Formula & Space group & Case & Method & Remark & Result \\
\hline
rhombohedral Hg4SSeTe2 & R3m & - & hybrid DFT (HSE06) & - & formation energy -0.3 eV per atom \\
trigonal calcium iron arsenide & P-3m1 & - & rev-vdW-DF2 & not the ground state; doubtful: it includes the strain energy of another functional's geometry & formation energy -0.4 eV per atom \\
monoclinic Cu2CdGeSe3Te & Cm & under uniaxial strain of -0.5% in the [010] direction & DFT (r2SCAN) & doubtful: the gap is so narrow that the bands may be crossed or inverted & theoretical smallest direct gap 0.112 eV \\
HfZrGe2As2 & P4mm & - & optB88-vdW & doubtful & density of states within about 0.2 eV of the Fermi level 0.390 states/eV per atom \\
rhombohedral CdMg2S2Se & R3m & 4 GPa & DFT-PBEsol & - & lowest optical phonon at the zone centre (negative if imaginary) 33.93 cm⁻¹ \\
AgTlTe & Pnma & -0.8% biaxial strain in the (001) plane & DFT-PBEsol & - & energy relative to the unstrained cell 0.308 meV/atom; mean in-plane stress, positive in tension -0.231 GPa \\
tetragonal W2NbSb & P4_2/mmc & - & optB88-vdW & doubtful: it includes the strain energy of another functional's geometry & formation energy 0.4 eV per atom \\
tetragonal CaY2Au3 & P4/mmm & - & DFT (LDA) & - & volume 22 Å³ per atom \\
tetragonal LaNiSiN & P4/nmm & - & PBEsol+DMFT & - & largest lasting moment of a d shell in the paramagnet 0.073 μB; largest instantaneous moment of a d shell 0.984 μB; mass enhancement of the quasiparticles 1.141 \\
KTaF6 & R-3 & - & rev-vdW-DF2 & doubtful & mean electron effective mass 7.29 electron masses \\
RbLiSnCl6 & P312 & +1.6% biaxial strain in the (0001) plane, other dimensions held & hybrid DFT (HSE06) & - & lowest optical phonon at the zone centre (negative if imaginary) 43.79 cm⁻¹ \\
NaLi2BiI6 & R3 & - & DFT (r2SCAN) & - & static dielectric constant 14 \\
perovskite bismuth indate & Pna2_1 & under biaxial strain of +0.5% in the (010) plane & DFT (r2SCAN) & - & energy relative to the unstrained cell 0.381 meV/atom; mean in-plane stress, positive in tension 0.866 GPa \\
tetragonal Mg3Y2La & P4/mmm & - & MACE-MPA-0 (machine-learned potential) & - & bulk modulus 39 GPa \\
anti-K2NiF4-type Ca4P2O & - & - & PBEsol+D3(BJ) & - & volume 20 Å³ per atom \\
hexagonal NbPdGe & P-6m2 & - & SCAN+rVV10 & - & density of states within about 0.2 eV of the Fermi level 0.673 states/eV per atom \\